Calculated properties

N12 predicts that ordered Co3Al3.5Ga0.5 (Pm) (remark: doubtful: it includes the strain energy of another functional's geometry) has an energy of mixing from Co3Ga4 and Co3Al4 in the R-3m structure of -2.426 meV/atom.